formula	symmetry	functional	result
Mg-Rh-Ga compound MgRh3Ga2	P6/mmm, hexagonal	r2SCAN meta-GGA	ε″ (interband, 3 eV) 6.4; ε″ (interband, 5 eV) 5.5
Pd14CuSi (palladium copper silicide)	Amm2, orthorhombic	r2SCAN meta-GGA	maximum ρλ over the transport axes 18.6 ×10⁻¹⁶ Ω m²
Fr2CaAt4	I4/mmm, tetragonal	r2SCAN+rVV10	calculated VBM–CBM gap 3.31 eV
Rb3ReO5 (rubidium rhenium oxide)	P3121, trigonal	r2SCAN meta-GGA	energy above the ground-state hull 0.0 meV per atom; cohesive energy (E_coh) 4.63 eV per atom; D_calc 4.97 g/cc; formation energy per atom including spin-orbit coupling -1.960 eV per atom
Cs3AlO3 (cesium aluminum oxide)	P21/c, monoclinic	r2SCAN meta-GGA	hole effective mass at 4 degrees from the crystallographic c direction 5.3 m0; effective hole mass along a direction tilted 4° from the normal to the b–c plane 35 m0
C16H15BrCl3NO2	P-1, triclinic	r2SCAN+rVV10	electron DOS effective mass 7.6 m0; Nc at 300 K 5.3e+20 cm⁻³; ΔE to next CB 0.23 eV; valence-band hole effective mass 41 m0; density of states effective mass of holes 11 m0; VB effective density of states at 300 K 9.8e+20 cm⁻³
SrAg2InGa	Imm2	r2SCAN meta-GGA	C_abs/V of a small sphere in water (400–700 nm) 22 μm²/μm³; C_abs/V of a small sphere in water (700–1350 nm) 5.5 μm²/μm³
Cs2HgZrSe4 (cesium mercury zirconium selenide)	Fddd, orthorhombic	r2SCAN+rVV10	magnitude of e²qQ/h at the Zr site 8.84 MHz; max. NQR freq. (Zr) 2.57 MHz; electric field gradient Vzz at Se 22.4 ×10²¹ V/m²; asymmetry parameter of the electric field gradient at Se 0.06
Ta6Cr3Fe3C2 (tantalum chromium iron carbide)	Imm2, orthorhombic	r2SCAN meta-GGA	average volume per atom 13.3 Å^3/atom
ThAu2P2 (thorium gold phosphide)	P-3m1, trigonal	r2SCAN shifted to the HSE06 gap	refractive index at 589 nm (E ⊥ c) 5.08; refractive index along the c axis at 589 nm 5.47
Ba2MoO5 (barium molybdenum oxide)	I4mm, tetragonal	r2SCAN meta-GGA	magnitude of e²qQ/h at the Mo site 9.06 MHz; max. NQR freq. (Mo) 2.72 MHz
Sr-Ag-Zn compound Sr2AgZn	P21/m, monoclinic	r2SCAN meta-GGA	CIELAB lightness 85; a* coordinate in CIELAB color space 0.00; CIE b* 8; chroma C* 8
Y2NiRh4P3 (yttrium nickel rhodium phosphide)	P-4m2, tetragonal	r2SCAN meta-GGA	normalized volume derivative of the magnetic moment, (V/M)(dM/dV) 3.67; bulk modulus (K) 179 GPa
Ba2RuOsO6	R-3m	r2SCAN meta-GGA	average volume per atom 13.7 Å^3/atom
Cs2Pd2UTe4 (cesium palladium uranium telluride)	C2/m, monoclinic	r2SCAN+rVV10	largest on-site spin moment (sphere-integrated) 2.06 μ_B
LaBiScO2 (lanthanum bismuth scandium oxide)	Cmcm, orthorhombic	HSE06 hybrid DFT	calculated VBM–CBM gap 0.00 eV